- Pt5Ni4 [No. 139]: PBEsol lowest optical phonon at the zone centre (negative if imaginary) 87.40 cm⁻¹